| crystal | symmetry | system | functional | remark | result |
|---|---|---|---|---|---|
| bare Ir(111) | - | C atom (in C14H17Ru; bonded to 3 C and Ru; one of 2 alike) of the adsorbed product of the step Ru(EtCp)2 → C14H17Ru* + H* (Ru(EtCp)2 dissociates at a C-H bond of an ethyl's CH3), coverage 0.98 per nm² | RPBE ΔSCF on r2SCAN+rVV10 geometries | its lab check passed, but had no case like this; the product may have lower forms | Fermi-referenced C 1s XPS binding energy calibrated to a single measured peak 284.49 eV |
| a-InZnO (In:Zn = 1:2) | - | In atom (neighbours O at 2.06, 2.08, 2.15, 2.18 and 2.40 Å; nearest metal Zn at 3.03 Å; 3.04 Å from the defect) at interstitial H (charge 0; as H on metal; nearest metals Zn at 2.2 Å, In at 2.5 Å, In at 2.6 Å, In at 2.9 Å and Zn at 3.0 Å) | r2SCAN meta-GGA | a learned potential made the glass; the structure isn't a minimum in HSE06; this method's Ga and In couplings were 30 to 70% too small in two measured radicals; the isotropic part lacks core polarization; this form is never the stable one in HSE06 | ¹¹⁵In isotropic hyperfine coupling constant -41.5 MHz; principal hyperfine parameter Aii of ¹¹⁵In (smallest in magnitude) -40.4 MHz; ¹¹⁵In hyperfine coupling tensor principal component (intermediate in magnitude) -41.1 MHz; ¹¹⁵In hyperfine coupling tensor principal component (largest in magnitude) -43.0 MHz |
| α-cristobalite SiO2(101) slab with single (Q3) silanols at a coverage of 4.9 nm⁻² | - | C atom (in a molecule with no bond to the surface; bonded to 3 H and O; one of 3 alike) of intact adsorbed SiPh(OMe)3, coverage 0.61 per nm² | r2SCAN ΔSCF on r2SCAN+rVV10 geometries | its lab check passed, but had no case like this | C 1s core ionization energy (relative to the vacuum level of the surface with no adsorbate, calibrated using one experimental peak) 292.45 eV |
| rs-AlN with 25 cation% Cr | - | stress-free, one quasi-random Al36Cr12N48 cell | r2SCAN+rVV10 | an electronic state is unsure | volume per cation site 16.88 Å³; net spin magnetization per simulation cell (FM initial moments) 36 μB |
| gas-phase dissociative ionization e⁻ + InMe2(NSi2H6) → InMe(NSi2H6)⁺ + CH3 + 2 e⁻ | - | - | r2SCAN-D4//ωB97X-D3(BJ) | not checked against measurements | reaction threshold energy from thermochemistry at 0 K 8.83 eV |
| rutile germania | - | interstitial Mg, in the lowest form on its migration path | r2SCAN meta-GGA | not checked against measurements | minimum principal component of the elastic dipole tensor, charge state +2, Fermi level at the valence band maximum (positive for expansion) 7.3 eV; intermediate principal value of the elastic dipole tensor (positive = expansive) for charge state +2, Fermi level at the VBM 19.7 eV; highest elastic dipole principal value for the defect with charge +2, Fermi level at the top of the valence band (expansion positive) 32.1 eV |
| V replacing S in isolated single-layer 2H-WS2 | - | - | r2SCAN+rVV10 | such values missed their lab check | (+1/0) thermodynamic transition level above the valence band edge 0.31 eV; (+1/0) thermodynamic transition level below the conduction band edge 1.66 eV; position of the +1/0 defect transition level relative to E_vac -5.64 eV; (0/−1) thermodynamic transition level above the valence band edge 1.76 eV; (0/−1) thermodynamic transition level below the conduction band edge 0.22 eV; position of the 0/-1 defect transition level relative to E_vac -4.20 eV |
| nickel–copper neutral-atom pair in isolation | - | lowest electronic state found, spin-unrestricted | scalar-relativistic r2SCAN | - | expectation value of the total spin-squared operator S² at r = 2 Å 0.81 |
| nickel–osmium neutral-atom pair in isolation | - | lowest electronic state found, relative to the separate atoms | scalar-relativistic CCSD(T) | not checked against measurements; lacks spin-orbit coupling, which matters here; less sure, as one determinant describes the pair poorly | pair potential V(r) at r = 1.6 Å 5.557 eV; pair potential V(r) at r = 1.8 Å 0.400 eV; pair potential V(r) at r = 2 Å -1.380 eV |
| SiO2 on the polar faces of 4H-SiC | - | C atom (bonded to 4 Si at 1.85 to 1.90 Å; 3.4 Å from the defect's centre; 0.7 Å into the 4H-SiC from the interface at the C face (000-1) of 4H-SiC) at interstitial H (charge -1; 1.7 Å into the amorphous SiO2 from the interface at the C face (000-1) of 4H-SiC) in a stack | r2SCAN ΔSCF on HSE06 geometries | atoms' shifts narrowly missed their lab check; one small model of the interface; atoms move off their sites | C 1s BE shift (reference: mean peak position inside defect-free 4H-SiC) -0.47 eV |
| amorphous Al2O3 film surface with an areal OH density of 7.2/nm² | - | reaction O-[C4H12NSi]* + MoF6 → O-MoF5* + [C4H12NSi]F at a full inhibitor layer of bis(dimethylamino)dimethylsilane (bound by SiMe2(NMe2)2 + H* → SiC4H12N* + C2H7N; 1.8 per nm²), less one molecule per cell,, 1.11 nm² cell | rev-vdW-DF2//r2SCAN+rVV10 | not checked against measurements; one patch of a glass that a learned potential made; other bonds change too; the slab has a lower form | reaction energy from the separated reactants to the adsorbed products -1.31 eV; reaction energy from the separated reactants to the separated products -0.61 eV |
| hydrogenated amorphous silicon-carbon alloy (a-SiC:H) with 42 at.% H (model composition Si40C44H60) | - | reaction Si-Si + H2 → Si-H + H-Si of one molecule with one Si-Si bond, at one 2.28 Å bond picked as typical, with the attacked Si bonded to 2 C and 2 Si, and the leaving Si to 3 C and 1 Si at angles of 103°, 112° and 117° to the bond | transition-state theory on r2SCAN+rVV10 | not checked against measurements; the glass is a bond-switching model; other bonds change too; leaves out any barrier to the bond's final parting; no tunnelling or back reaction | decadic logarithm of the kinetic prefactor in s⁻¹ with the zero-point vibrational term at 25 °C 11.1; log10 of the first-order rate constant in s⁻¹ at 400 °C for a molecule adjacent to the bond -7.6; reaction rate per bond at 400 °C in equilibrium with a gas reservoir at 1 bar (log10 of the value in s⁻¹) -13.0; decadic logarithm of the kinetic prefactor in s⁻¹ with the zero-point vibrational term at 400 °C 10.8; log10 of the first-order rate constant in s⁻¹ at 900 °C for a molecule adjacent to the bond 0.0; reaction rate per bond at 900 °C in equilibrium with a gas reservoir at 1 bar (log10 of the value in s⁻¹) -4.7 |
| non-crystalline InGaZnO4 | - | O atom (bonded to 2 In and 1 Ga; 3.75 Å from the defect) at interstitial H (charge -1; as H on metal; nearest metals Zn at 1.6 Å, Zn at 1.7 Å, Zn at 3.0 Å, Ga at 3.1 Å and Zn at 3.2 Å) | r2SCAN meta-GGA | not checked against measurements; a learned potential made the glass; usually not the lowest form at this charge; without the cell's charged background, about 0.2 eV higher per unit of positive charge; with the core hole its sign may differ | initial-state O 1s core-level binding energy shift relative to the O average in the defect-free film -0.55 eV; ΔEB(O 1s, initial state) with respect to the same site in the defect-free cell 0.03 eV |
| an adlayer of atomic O on Co/Si-terminated CoSi2(110) | - | 1.21 nm² cell | optB88-vdW//rev-vdW-DF2 | not checked against measurements; the surface itself rearranges; at best metastable in rev-vdW-DF2; may be far too high, as forms that rebuild the surface were set aside | average formation energy per adsorbate at a coverage of 17.3 nm⁻², relative to gas-phase O2 -3.51 eV |
| GaAs(110) surface terminated by one OH per top-layer Ga and one H per top-layer As | - | reaction O-H* + HfCl4 → O-HfCl3* + HCl (first ligand exchange), 1.35 nm² cell | transition-state theory on RPBE//r2SCAN+rVV10 | r2SCAN+rVV10 missed its lab check on barriers; the products lie above the transition state | log10 k_ads→TS (k in s⁻¹) at 100 °C 7.0; log10 k_ads→TS (k in s⁻¹) at 200 °C 8.3 |
| O dangling bond (back-bonded to two Al atoms) with added H near the amorphous Al2O3/monolayer MoS2 interface | - | 1.7 Å into the amorphous Al2O3 from interface 1 | r2SCAN+rVV10 | one site in one model; shallow levels aren't counted; a lower structure may be missing | charge state stable throughout the bandgap of single-layer MoS2 0.00 e |
| bare (10-10)-oriented wurtzite ZnO substrate | - | reaction Hf(NMe2)4 → Hf(NMe2)3* + NMe2* (dissociative adsorption), 1.34 nm² cell | r2SCAN+rVV10 | not checked against measurements | adsorption energy prior to reaction, negative for binding -4.00 eV; reaction energy ΔE, separated reactants → product -3.89 eV |
| [PtCl3(OH)3]²⁻(aq) | - | octahedral, singlet | ωB97M-V/SMD//B3LYP-D4 with no outer waters | - | partial charge on Pt from IAO population analysis 1.47 e; average net charge per Cl ligand from IAO population analysis -0.60 e; mean IAO charge of the hydroxo ligands -0.56 e; IAO charge on the most positive H 0.373 e |
| the aqueous oxidation of the Si-As bond of Si(OH)3-AsH2 (a cluster model of arsenic-doped silicon) by H2O2 | - | 3 further explicit waters, etchant at 1 mol/L, multistep oxidation | r2SCAN-D4/SMD//B3LYP-D4 | this method missed its lab check; the change with temperature is unreliable | common logarithm of the transition-state theory (TST) rate per bond per second in 1 molar etchant at 80 °C 2.7 |
| 4H-silicon carbide | P6_3mc | Sb on the Si site, 4H polytype, hexagonal (h) Si site, charge +1, no free-carrier scattering, averaged over directions | PBEsol (partly with r2SCAN force constants) + T-matrix and Boltzmann transport | the same calculation in r2SCAN missed its lab check on dopants that give free carriers; the defect's scattering is probably a little low; from a small supercell, whose images affect the defect strongly | defect concentration nd that lowers κL by 10% at 300 K 1.2e+18 cm^-3; defect concentration nd that lowers κL by 50% at 300 K 4e+19 cm^-3 |
| amorphous Si3N4 with 4.3 NH2 and 4.3 NH per 100 Å² of surface | - | tetrakis(dimethylamido)hafnium adsorbed on a full inhibitor layer of HCOOH (bound by HCOOH + NH2* → CHO2* + NH3; 4.3 per nm²), 1.16 nm² cell | r2SCAN+rVV10 | not checked against measurements; one patch of a glass that a learned potential made; the slab has a lower form | adsorption energy for molecular (undissociated) adsorption, negative if favorable -1.03 eV |
| F-covered Rh(111) (4.0 F atoms per nm² on the terrace) | - | etch step *RhF + *F → RhF2(g) (the Rh is an adatom, and takes F from the terrace), 0.99 nm² cell | transition-state theory on RPBE//r2SCAN+rVV10 | not checked against measurements; its electronic state is in doubt; r2SCAN+rVV10's magnetism here may be an artefact; the products lie above the transition state; the saddle may be that of another motion | log10(k/s⁻¹) for barrier crossing at 25 °C 10.2; log10(k/s⁻¹) for barrier crossing at 250 °C 11.2; log10(k/s⁻¹) for barrier crossing at 600 °C 11.7 |
| clean Si(001)-2x1 | - | reaction SiHCl(g) → SiHCl* (addition to dangling bonds; the Si atom bridges the two sites) at neighbouring atoms of two dimers in one row (bare Ge and bare Ge), 2.36 nm² cell | r2SCAN+rVV10 | a state with two lone dangling bonds may have a lower, spin-polarized form | change in the product's energy relative to the separated reactants on including ZPE 0.11 eV |
| STO | Pm-3m | cubic perovskite structure, in tension along [111], other stresses relaxed | r2SCAN meta-GGA | in r2SCAN the structure is unstable, or nearly so, even before it's strained; run without spin, though a magnetic state lies lower at the highest stress | strain energy at 1% tensile strain 1.1 meV per atom; strain energy at 2.5% tensile strain 6.8 meV per atom; strain energy at 5% tensile strain 26.2 meV per atom; strain energy at 7.5% tensile strain 56.9 meV per atom; strain energy at 10% tensile strain 97.8 meV per atom; strain energy at 12.5% tensile strain 147.6 meV per atom |
| the gas-phase ligand exchange GeH4 + Al(CH3)3 → GeH3CH3 + AlH(CH3)2 | - | - | CCSD(T)//ωB97X-D3(BJ) | not checked against measurements; its basis overbinds saddles with such heavy atoms, so the barrier is probably too low | enthalpy of activation at 298 K (singlet pathway, from separated reactants) 114.3 kJ/mol |
| P42/nmc tetragonal modification of Hf0.5Zr0.5O2 | - | clamped to the polar phase's (101) plane at -2% biaxial strain, in its own lowest orientation, one quasi-random Hf16Zr16O64 cell | r2SCAN meta-GGA | not checked against measurements | smallest pseudocubic lattice constant 4.950 Å; intermediate pseudocubic lattice constant 5.104 Å; largest of the three pseudocubic cell lengths 5.234 Å |
| Rh_6/ML-MoS2 (ML = monolayer) | - | lowest form found, unreacted with the surface | HSE06+D3(BJ)//r2SCAN+rVV10 | the same calculation in r2SCAN+rVV10 missed its lab check | energy released per atom when isolated adatoms aggregate into the cluster (positive if exothermic) 0.67 eV; energy released per atom on forming the adsorbed cluster from free gas-phase atoms (positive if exothermic) 3.39 eV; fragmentation energy into adsorbed clusters of 4 and 2 atoms 1.23 eV |
| hydrogenated a-SiCN containing 39 atom % H (Si36N22C28H54 supercell) | - | reaction Si-C + HBr → Si-Br + H-C of one molecule with one Si-C bond, at one 1.92 Å bond picked for a low transition state, with the attacked Si bonded to 2 N and 2 C, and the leaving C to 1 H and 3 Si at angles of 93°, 102° and 146° to the bond | r2SCAN+rVV10 | barely checked against measurements; the glass is a bond-switching model; probably about 0.2 eV too low, to judge by coupled cluster on molecules; the highest of 2 saddles | energy of the transition state with respect to the separated reactants (free molecule and glass) -0.20 eV; energy barrier relative to the most stable pre-reaction complex at the bond 0.32 eV |
| an extra In atom in organosilicate glass (SiCOH) with one methyl group to each Si | - | mean over cells' lowest sites | r2SCAN+rVV10 on r2SCAN geometries | not checked against measurements; the glass is a bond-switching model; inside a band | (+2/+1) thermodynamic transition level above the valence band edge -0.61 eV |
| Au at an W site in a-W4N | - | mean over sites | r2SCAN meta-GGA | not checked against measurements; a learned potential made the glass; only 2 sites gave a value; sites were chosen for an easy hop of the host's atom | binding energy to a neighboring W vacancy (positive = attractive) 0.46 eV; Em (hop into adjacent W vacancy) 0.51 eV; relative activation energy for vacancy hopping vs W (barrier difference less binding) -0.89 eV |
| titanium disilicide | Fddd | neutral Ti monovacancy | RPBE on r2SCAN geometries | not checked against measurements | formation energy referenced to bulk Ti 3.81 eV |
| cubic indium phosphide | F-43m | interstitial H paired with Be on the In site, charge 0, C3v symmetry, local vibrational mode: the 7th highest of 7 found about its light atoms, mostly of atoms other than the defect's H and Be, in a phonon gap | r2SCAN meta-GGA | its lab check passed, but had no case like this; further local modes may be missing | ν_harm 209 cm⁻¹; harmonic LVM frequency ω after D-for-H substitution at the defect 206 cm⁻¹ |